Calculations on RbK2BiSe3 (space group P213) with r2SCAN + SOC yield a hole-band spin splitting of 13 meV, a spin splitting of the conduction band of 0.00 meV and a spin-splitting strength α in the conduction band of 0.06 eV Å.
With r2SCAN + SOC, we obtain for rhombohedral CaBaAsI (space group R3m) a hole-band spin splitting of 0.00 meV, a spin splitting of the conduction band of 0.00 meV and a spin-splitting strength α in the conduction band of 0.05 eV Å.
With r2SCAN + SOC, we obtain for rhombohedral Sr₃Sc₂Se₆O₁₈ (space group R3̄c) a hole-band spin splitting of 0.00 meV, a VB spin-splitting coefficient α of 0.00 eV Å, a spin splitting of the conduction band of 0.00 meV and a spin-splitting strength α in the conduction band of 0.00 eV Å.
With r2SCAN + SOC, we obtain for triclinic C₁₈H₁₇FN₂O (space group P1̄) a hole-band spin splitting of 0.00 meV, a VB spin-splitting coefficient α of 0.00 eV Å, a spin splitting of the conduction band of 0.00 meV and a spin-splitting strength α in the conduction band of 0.00 eV Å.
Calculations on triclinic C₁₃H₁₀N₂O₃ (space group P1̄) with r2SCAN + SOC yield a hole-band spin splitting of 0.00 meV, a VB spin-splitting coefficient α of 0.00 eV Å, a spin splitting of the conduction band of 0.00 meV and a spin-splitting strength α in the conduction band of 0.00 eV Å.
Calculations on triclinic CH₅PO₃N₂ (space group P1̄) with r2SCAN + SOC yield a hole-band spin splitting of 0.00 meV, a VB spin-splitting coefficient α of 0.00 eV Å, a spin splitting of the conduction band of 0.00 meV and a spin-splitting strength α in the conduction band of 0.00 eV Å.
Calculations on trigonal RbK₃S₂O₈ (space group P3̄m1) with r2SCAN + SOC yield a hole-band spin splitting of 0.00 meV, a VB spin-splitting coefficient α of 0.00 eV Å, a spin splitting of the conduction band of 0.00 meV and a spin-splitting strength α in the conduction band of 0.00 eV Å.
With r2SCAN + SOC, we obtain for rhombohedral ULi₆Se₆ (space group R3̄m) a hole-band spin splitting of 0.00 meV, a VB spin-splitting coefficient α of 0.00 eV Å, a spin splitting of the conduction band of 0.00 meV and a spin-splitting strength α in the conduction band of 0.00 eV Å.
With r2SCAN + SOC, we obtain for Cs3NaBe2Cl8 (space group P-3m1) a hole-band spin splitting of 0.00 meV, a VB spin-splitting coefficient α of 0.00 eV Å, a spin splitting of the conduction band of 0.00 meV and a spin-splitting strength α in the conduction band of 0.00 eV Å.
With r2SCAN + SOC, we obtain for C10H14S2 (space group C2/c) a hole-band spin splitting of 0.00 meV, a VB spin-splitting coefficient α of 0.00 eV Å, a spin splitting of the conduction band of 0.00 meV and a spin-splitting strength α in the conduction band of 0.00 eV Å.
With r2SCAN + SOC, we obtain for Cs2ZrP2 (space group Ibam) a hole-band spin splitting of 0.00 meV, a VB spin-splitting coefficient α of 0.00 eV Å, a spin splitting of the conduction band of 0.00 meV and a spin-splitting strength α in the conduction band of 0.00 eV Å.
With r2SCAN + SOC, we obtain for trigonal PtRaPoO₆ (space group P312) a hole-band spin splitting of 250 meV, a spin splitting of the conduction band of 9 meV and a spin-splitting strength α in the conduction band of 0.17 eV Å.